A Sn atom (in C6H19N3Sn; bonded to 3 N, and to Si of the surface) of reacted Sn(NMe2)4 (split into C6H19N3Sn (with H from the slab, on Si) and C2H6N (on Si)) on Si(100)-(2×1) slab with one OH at the same end of every dimer in a row and one H at the opposite end (adsorbed at a surface density of 0.85 × 10¹⁴ per cm²) was studied in HSE06 ΔSCF on r²SCAN+rVV10 geometries (remark: not checked against measurements; other products may be lower), where its core-level Sn 3d5/2 binding-energy shift (relative to Sn bonded to 4 N in gaseous Sn(NMe2)4) equals -0.37 eV.